Simulation summary

[HSE06+SOC] HfS3 [Cmcm]: ni at 900 K = 1.9e+15 per cm³
[r2SCAN+rVV10] Ga5AgTe8 [C2]: formation energy from the elements = -0.4 eV/atom
[r2SCAN+SOC] HgAsP [P3m1] (remark: The undoped crystal's own electrons and holes change the coefficient by 10 μV/K or more up to 10¹⁹ per cm³ at 600 K and up to 10¹⁹ at 900 K, and the second set's often at heavier doping and lower temperature too. Those values, of which some even have their sign reversed, hang on the gap, and on giving electrons and holes the same relaxation time. r2SCAN usually makes a gap too narrow. HSE06 gives these bands a gap of 0.61 eV): relaxation-time-normalized electrical conductivity of the undoped crystal parallel to the a axis at 300 K = 0.00089 ×10¹⁸ per Ω m s, relaxation-time-normalized electrical conductivity of the undoped crystal parallel to the a axis at 600 K = 0.19 ×10¹⁸ per Ω m s, relaxation-time-normalized electrical conductivity of the undoped crystal parallel to the a axis at 900 K = 1.4 ×10¹⁸ per Ω m s, c-axis electrical conductivity per relaxation time σ/τ of the undoped material at 300 K = 0.0013 ×10¹⁸ per Ω m s, c-axis electrical conductivity per relaxation time σ/τ of the undoped material at 600 K = 0.27 ×10¹⁸ per Ω m s, c-axis electrical conductivity per relaxation time σ/τ of the undoped material at 900 K = 2.1 ×10¹⁸ per Ω m s
[r2SCAN+rVV10] Ba3Te2S [P-3m1]: single-axis rms displacement u_rms (Ba, 0 K) = 0.041 Å, single-axis rms displacement u_rms (Te, 0 K) = 0.042 Å, single-axis rms displacement u_rms (S, 0 K) = 0.059 Å
[r2SCAN+SOC] monoclinic GeAs [C2/m] (remark: The undoped crystal's own electrons and holes change the coefficient by 10 μV/K or more up to 10¹⁹ per cm³ at 900 K, and the second set's often at heavier doping and lower temperature too. Those values hang on the gap, and on giving electrons and holes the same relaxation time. r2SCAN usually makes a gap too narrow. HSE06 gives these bands a gap of 0.93 eV): Seebeck coefficient at zero doping and T = 600 K = -131 μV K⁻¹, Seebeck coefficient at zero doping and T = 900 K = -89 μV K⁻¹
[r2SCAN+U] MnSr2O4 [I4/mmm], T = 600 K: lattice thermal conductivity = 5.1 W m⁻¹ K⁻¹, lattice thermal conductivity κl in the absence of isotopic disorder = 5.1 W m⁻¹ K⁻¹, κ_lat (grain size 100 nm) = 3.9 W m⁻¹ K⁻¹, lattice component of thermal diffusivity = 1.7 mm²/s, constant-volume heat capacity = 3.05 MJ/(m³ K), heat-capacity-weighted anharmonic phonon linewidth as a percentage of frequency = 4.2
[HSE06+SOC] BeZnSe2 [Cm], electron carriers: thermoelectric power (TEP) at 300 K with doping of 1e+18 per cubic centimetre = -440 μV K⁻¹, thermoelectric power (TEP) at 300 K with doping of 1e+19 per cubic centimetre = -263 μV K⁻¹, thermoelectric power (TEP) at 300 K with doping of 1e+20 per cubic centimetre = -117 μV K⁻¹, thermoelectric power (TEP) at 300 K with doping of 1e+21 per cubic centimetre = -30 μV K⁻¹
[r2SCAN+SOC] Ge2OF5 [C2/m], electron carriers: thermoelectric power (TEP) at 300 K with doping of 1e+18 per cubic centimetre = -424 μV K⁻¹, thermoelectric power (TEP) at 300 K with doping of 1e+19 per cubic centimetre = -232 μV K⁻¹, thermoelectric power (TEP) at 300 K with doping of 1e+20 per cubic centimetre = -79 μV K⁻¹